DFT results

[PET-OMat-S+D3(BJ) (machine-learned potential)] W2SSe3 (space group Pmm2): energy per atom referenced to the Pmn21 atomic arrangement = 0.973 meV/atom
[PBEsol] CSiO4 (space group F-43m): polycrystalline Poisson's ratio ν (Hill average) = 0.337, polycrystalline longitudinal sound velocity = 11.37 km/s, transverse elastic wave velocity in the polycrystal = 5.642 km/s, Debye temperature from elastic constants = 791.9 K
[PBE] BaO₆SnSrZr (space group F4̄3m, cubic): conduction-band effective mass = 0.44 m_0
[r2SCAN] Heusler MnRu2Si (space group Fm-3m), +1.5% biaxial strain in the (001) plane: density of states within about 0.2 eV of the Fermi energy = 0.535 states/eV per atom, mean magnitude of the group velocity on the Fermi surface = 3.785 10⁵ m/s, spin polarization P close to the Fermi level = 87.48 %, highest spin moment of any atom = 3.404 μ_B
[PBE] TaReS2Te2 (space group P3m1), -0.75% biaxial strain in the (0001) plane: density of states within about 0.2 eV of the Fermi energy = 0.852 states/eV per atom
[PET-OMat-S (machine-learned potential)] ordered NiSi₀.₂₅Ge₀.₇₅ (space group Pm, monoclinic), +2% uniaxial strain along [010]: mean atomic volume = 13.3 A^3/atom
[r2SCAN] Br₂ClIn₃ (space group P6̄m2, hexagonal): computed bandgap energy = 1.45 eV
[PBE] ReO3-type O₃W, -1.2% uniaxial strain along [111] (remark: doubtful): lowest zone-centre optic mode frequency (negative when imaginary) = -308.2 cm-1
[PBE] Ba₂O₆PbZr (space group P4/mmm, tetragonal), +2.4% biaxial strain in the (001) plane: energy relative to the unstrained structure = 13.75 meV/atom, average in-plane stress (σ_xx + σ_yy)/2 (tensile > 0) = 5.813 GPa
[MACE-MPA-0 (machine-learned potential)] ordered Ge₁.₅Si₁.₅N₄ (space group P6̄, hexagonal): formation energy per atom = -0.64 eV per atom
[SevenNet-0 (machine-learned potential)] Cd₅O₆Zn (space group P3̄m1, trigonal): mean atomic volume = 13.1 A^3/atom
[PBEsol] CaCu5-type Cu₅Y (remark: doubtful: the average over energy may be far from the value at the Fermi level itself, and can even change the other way): density of states within about 0.2 eV of the Fermi energy = 0.555 states/eV per atom
[RPBE] VSn3S8, sheet (remark: doubtful: a missing or small moment may come from starting with too little spin, or none): density of states within about 0.2 eV of the Fermi energy = 0.505 states/eV per atom
[PET-OMAD-S (machine-learned potential)] Na6CdI8 (space group Fm-3m): bulk modulus B_0 = 12 GPa
[PBE] AlC₂HgSc₆ (space group P4/mmm, tetragonal): density of states within about 0.2 eV of the Fermi energy = 0.708 states/eV per atom
[SevenNet-l3i5 (machine-learned potential)] ordered Sn₀.₇₅Si₀.₂₅C (space group P4̄3m, cubic) (remark: without LO-TO splitting): top zone-centre optical mode = 660 cm-1
[PBE] Ga₂Se₂Te, 2D slab: work function = 5.28 eV
[PBEsol] ordered LiTa₀.₅Nb₀.₅O₃ (space group R3, rhombohedral), -1.5% biaxial strain in the (11-20) plane: conduction-band effective mass = 1.02 m_0
[PBEsol] CHf₄N₄Zr (space group Imm2, orthorhombic), -2.4% biaxial strain in the (001) plane: density of states within about 0.2 eV of the Fermi energy = 0.269 states/eV per atom, energy relative to the unstrained structure = 25.16 meV/atom, average in-plane stress (σ_xx + σ_yy)/2 (tensile > 0) = -14.73 GPa
[r²SCAN+rVV10] 3R-NbS₂ (space group R3m, rhombohedral): density of states within about 0.2 eV of the Fermi energy = 0.867 states/eV per atom, mean magnitude of the group velocity on the Fermi surface = 2.303 10⁵ m/s
[LDA] AlHfN₃Ti₃ (space group P3̄m1, trigonal), +3.6% uniaxial strain along [0001]: average Poisson strain = -0.754 %
[PET-MAD-S 1.6+D3(BJ) (machine-learned potential)] CdGa₂S₄ (space group Fd3̄m, cubic): formation energy per atom = -0.82 eV per atom
[PBE] NbCrN2 (space group P-6m2), on the lattice of NbVN2: density of states within about 0.2 eV of the Fermi energy = 0.601 states/eV per atom, mean magnitude of the group velocity on the Fermi surface = 2.121 10⁵ m/s, highest spin moment of any atom = 0.744 μ_B
[PBEsol] ordered Sn₀.₃₇₅Ge₀.₆₂₅S₀.₅Se₀.₅, 2D slab: cell length a = 3.910 Å, length of lattice vector b = 8.381 Å, mean nearest-neighbour distance = 2.512 Å, distance between the outermost atomic planes = 8.169 Å, smallest first-neighbour distance of sulfur = 2.387 Å, longest S–neighbour distance in the first coordination sphere = 2.699 Å